Computed values

1. Si(100)-(2×1):H with one H on each dimer atom, etch step (*Si)2(*SiH)SiH + Cl2(g) → (*Si)(*SiH)SiHCl + *SiCl (Cl2 breaking the Si-Si back bond), 1.18 nm² slab cell: r2SCAN+rVV10 (remark: not checked against measurements) adsorption energy before reaction (negative if bound) -0.26 eV
2. α-cristobalite SiO2(101) with 4.9 F per nm², etch step (*O)3SiF + H2O(g) → (*O)2SiF(OH) + *OH (H2O breaking the Si-O back bond), 1.63 nm² cell: rev-vdW-DF2//r2SCAN+rVV10 (remark: not checked against measurements) adsorption energy before reaction (negative if bound) -0.27 eV, reaction energy (from the separated reactants to the product) 0.42 eV, reaction energy (from the separated reactants to the product, at the best site found) -0.09 eV